Calculated properties

Calculations on rhombohedral CuAlP2S6 (R3) with r²SCAN, averaged at 300 K, over all directions yield an average effective mass of holes of 1.32 mₑ.
Calculations on orthorhombic ordered Ga0.2Al0.8Sb (Imm2) with HSE06+D3 yield a net spin moment of 0.00 μB/atom.